We ran DFT (PBE) on Cu4SnSiO8 (P2/m) (-1.5% equibiaxial strain in (001)) and found that its a-axis length is 5.103 Å, its lattice constant b is 2.890 Å, its unit-cell parameter c is 10.01 Å, its density ρ is 5.978 g cm⁻³, its mean nearest-neighbour distance is 1.906 Å and its minimum first-shell coordination distance d_min of Sn is 2.035 Å.
We ran DFT (PBE) on TiWO4 (Cmmm) (on the lattice of NbWO4) and found that its mean nearest-neighbour distance is 2.032 Å and its mean distance d_avg of the 6 nearest atoms from the Ti site is 2.052 Å.
We ran MACE-MPA-0 (machine-learned potential) on Sc5In2N7 (I4/mmm) (+2% equibiaxial strain in (110)) and found that its ΔE vs. the undeformed cell is 10.02 meV per atom and its mean in-plane stress (negative in compression) is 6.402 GPa.
When CuPt-ordered Ga2AsSb (R3m) (Pm order with 50% unlike pairs) is calculated with DFT (PBE), the relative energy E_rel (reference: R3m ordering) is 0.000 meV per atom.
We ran GFN1-xTB (tight binding) on SnSi4C5 (P3m1) (remark: without LO-TO splitting) and found that its highest Γ-point phonon frequency is 877 cm⁻¹.
We ran MS2 on MgCdSn2O6 (R3) and found that its directionally averaged hole effective mass (harmonic mean) is 2.229 m_0.
We ran r2SCAN+rVV10 on TiNbN2 (P4/mmm) (-1.6% equibiaxial strain in (001)) and found that its calculated bandgap is 0.0 eV.
We ran MACE-MPA-0+D3(BJ) (machine-learned potential) on LuGaO3 (P63/mmc) (-1.2% uniaxial strain along [1-100]) and found that its ΔE vs. the undeformed cell is 0.878 meV per atom and its uniaxial tensile stress (negative in compression) is -1.942 GPa.
When TiRuO3 (R3c) is calculated with DFT (PBEsol), the average volume per atom is 10 Å³ per atom.
When In3Ga2PAs4 (R3m) is calculated with GFN1-xTB (tight binding), the compression modulus is 60 GPa.
We ran PBE+D3(BJ) on a 2D slab of Sb2SeTe2 (remark: doubtful) and found that its ionization energy is 4.9 eV.
When GaBNP (P-6m2) (+1.2% equibiaxial strain in (0001)) is calculated with HSE06@PBE, the calculated bandgap is 0.6 eV.